At the transition-state theory on HSE06-D3(BJ)//r²SCAN+rVV10 level, the reaction C5H7O2* + H2O → Hacac + OH* at a full inhibitor layer of acetylacetone (enol) (bound by Hacac + OH* → C5H7O2* + H2O; 3.3 per nm²) on amorphous HfO2 with 6.7 OH per nm² (1.19 nm² cell, gas at 10 Pa) (remark: r2SCAN+rVV10 missed its lab check on layers' densities and losses; a lower path may exist; one patch of a glass that a learned potential made; the loss may only thin the layer; the saddle may be that of another motion) shows a log10 of net reaction events per site per second at 150 °C, disregarding competing reactions of -14.4, a log10 of net reaction events per site per second at 250 °C, disregarding competing reactions of -11.5, a log10 of net reaction events per site per second at 350 °C, disregarding competing reactions of -9.5 and a log10 of net reaction events per site per second at 450 °C, disregarding competing reactions of -8.0.